clean Cu(111), C atom (in CH3; bonded to 3 H, and to 3 Cu of the surface; one of 2 alike) of reacted InMe3 (split into CH3In (on Cu) and 2 × CH3 (on Cu)), coverage 1.14 per nm² by PBEsol ΔSCF on r2SCAN+rVV10 geometries (remark: its lab check passed, but had no case like this; other products may be lower) => core-level C 1s binding energy (from the Fermi level, calibrated to one measured line) 283.85 eV
clean Mo(110), C atom (bonded to 3 H and Al) of intact adsorbed AlMe2(OiPr), coverage 0.89 per nm² by PBEsol ΔSCF on r2SCAN+rVV10 geometries (remark: its lab check passed, but had no case like this; at best metastable, as a reacted form is lower) => core-level C 1s binding energy (from the Fermi level, calibrated to one measured line) 283.54 eV
HfO₂(1̄11) (monoclinic, hydroxylated, 2.3 terminal OH nm⁻² + 2.3 bridging OH nm⁻²), C atom (bonded to H, O and C, and to O of the surface) of intact adsorbed butanal, coverage 0.76 per nm² by r2SCAN ΔSCF on r2SCAN+rVV10 geometries (remark: its lab check passed, but had no case like this; a bond of the surface opens) => core-level C 1s binding energy (from the vacuum level of the adsorbate-free surface, calibrated to one measured line) 292.26 eV
amorphous SiO₂ bearing 4.1 silicon-bound CH₃ groups per square nanometer, C atom (in a molecule with no bond to the surface; bonded to 3 H and C; 3.5 Å above the adsorbate-free surface's top heavy atom; one of 2 alike) of intact adsorbed (3-aminopropyl)triethoxysilane, coverage 0.69 per nm² by r2SCAN ΔSCF on r2SCAN+rVV10 geometries (remark: its lab check passed, but had no case like this; one small patch, and a learned potential made the glass) => core-level C 1s binding energy (from the vacuum level of the adsorbate-free surface, calibrated to one measured line) 290.13 eV